| Crystal | Space group | Functional | E$_{form}$ [eV per atom] |
|---|---|---|---|
| monoclinic Ba$_{6}$Ga$_{2}$O | P2$_{1}$/c | r²SCAN | -0.83 |